DFT results

With PBEsol, we obtain for MgSc2O in R3m an energy of formation of -1.52 eV/atom. With PET-OMAD-S (machine-learned potential), we obtain for Y2Nb3C4 in C2/m an elastic Debye temperature of 528.0 K.